| crystal | symmetry | method | volume [Å³ per atom] |
|---|---|---|---|
| intermetallic Cu2Au2Zn | C2/m | r²SCAN | 14.4 |
| Cs2SrCaF6 | P4/mmm | r²SCAN | 20.1 |
| intermetallic ScIn2 | Cmmm | r²SCAN | 22.6 |
| niobium iron ruthenium boride (Nb2FeRu5B2) | P4/mbm | r²SCAN | 12.7 |
| thallium manganese chloride (TlMnCl3) | Pnma | r²SCAN+U+rVV10 | 24.6 |
| Dy5B2C5 | P4/ncc | r²SCAN | 14.8 |
| actinium technetium oxide (Ac2TcO6) | P21/c | r²SCAN | 15.9 |
| lanthanum bismuth sulfide (La4Bi2S9) | Pnma | r²SCAN+rVV10 | 24.6 |